Crystal	Space group	Case	Method	Remark	Result
CuSO4	-	N replacing O (1-fold site) in a sheet, 1/16 substitution	r²SCAN	not the ground state; doubtful	CBM depth below vacuum 7.43 eV
Li2KSb (010)	Pmmn	14.0 Å slab	PBEsol	-	specific surface energy 0.39 J m⁻²
tetragonal WO3	P4/ncc	Ir replacing W, 1/8 substitution	HSE06	doubtful: it includes the strain energy of another functional's geometry	substitutional energy 7.96 eV
Pt2GaSi	P21/m	-	HSE06	-	computed E_g 0.00 eV
Cu6Cs2S2TeSe	Cm	-	LDA	doubtful: it includes the strain energy of another functional's geometry	enthalpy of mixing ΔH_mix from the P3m1 end members CsCu3SSe and CsCu3STe 2.840 meV/atom
MnCaF6 (001)	Fm-3m	4.0 Å slab	PET-OMat-S (machine-learned potential)	-	specific surface energy 0.33 J m⁻²
Pt5U	F-43m	-	r²SCAN-L	-	average DOS within approximately ±0.4 eV of the Fermi level 1.321 states/eV per atom; spin polarization near the Fermi level 63.16 %; maximum atom-resolved spin moment 1.082 Bohr magnetons
AlIn2ScN4	Amm2	neutral In interstitial, 32-atom supercell	PBEsol	-	computed maximum gap around the Fermi energy 0.913 eV; computed ε(lowest unoccupied) − ε(highest occupied) 0.000 eV